We ran r²SCAN on W₄Mo (space group Fmmm) (+1.6% uniaxial strain along [010]) (remark: without LO-TO splitting) and found that its maximum zone-center phonon frequency (no LO-TO splitting) is 239 cm-1. When Zn₄Te₃Se (space group Amm2) is calculated with r2SCAN+D3(BJ)-ATM, the directional harmonic mean hole mass ⟨1/m_h*⟩⁻¹ is 0.326 m_e. When Ga₂Al₂PSb₂As (space group C2) is calculated with r2SCAN-L, the mean atomic volume is 25 Å3/atom. When Cu₄Zn₂Ge₂Se₅S₃ (space group P1) is calculated with HSE06, the E_f is -0.5 eV atom⁻¹. We ran HSE06 on TiCr₃ (space group Immm) and found that its E_f is 0.8 eV atom⁻¹. We ran TASK on Sr₃PbSe₄ (space group P4/mmm) (+1% biaxial strain in the (001) plane) and found that its calculated bandgap is 2.3 eV. When Li2HgGeS2Te2 (space group C2) is calculated with MACE-MPA-0 (machine-learned potential), the min. optical phonon freq. at Γ (imag. as negative) is 26.59 cm-1. When KNa2P (space group R3m) is calculated with PBEsol, the elastic stiffness constant C44 is 4.84 GPa, the polycrystalline Poisson's ratio ν (Hill average) is 0.246, the longitudinal acoustic velocity (polycrystalline average) is 4.147 km s⁻¹, the isotropic aggregate V_S is 2.408 km s⁻¹ and the θ_D^el is 257.3 K. When TaWRu₄ (space group Cmmm) is calculated with HSE12s, the calculated bandgap is 0.0 eV. When La₂CrMoO₈ (space group C2) (+2% uniaxial strain along [001]) is calculated with r²SCAN (remark: doubtful), the strain energy E_s is 1.099 meV per atom and the stress along the uniaxial loading direction (positive for tension) is 1.352 GPa. We ran HSE06 on β-MgAgSb (space group P4/nmm) (+2.25% biaxial strain in the (100) plane, other dimensions held) and found that its min. optical phonon freq. at Γ (imag. as negative) is 39.07 cm-1. We ran r2SCAN+SOC on TiAu3 (space group I4/mmm) and found that its electronic DOS in a window of about ±0.2 eV centered on the Fermi energy is 0.735 states/eV per atom and its average Fermi velocity is 3.554 10⁵ m/s. We ran PBEsol on Sc2ZrN3 (space group Immm) (-1.5% uniaxial strain along [010]) and found that its min. optical phonon freq. at Γ (imag. as negative) is 219.3 cm-1. When anti-ThCr2Si2-type Gd₂BiO₂ (+1% uniaxial strain along [001]) is calculated with r²SCAN, the mean atomic volume is 21 Å3/atom. We ran MS-PBEl on In₂Au₃As₅ (space group R3m) and found that its electronic DOS in a window of about ±0.2 eV centered on the Fermi energy is 0.538 states/eV per atom. When Ca₂In₃GaTe₈ (space group Pm) (+3.6% biaxial strain in the (010) plane, other dimensions held) is calculated with PET-OMat-S (machine-learned potential), the strain energy E_s is 14.46 meV per atom and the average in-plane stress (σ_xx + σ_yy)/2 (tensile > 0) is 1.607 GPa.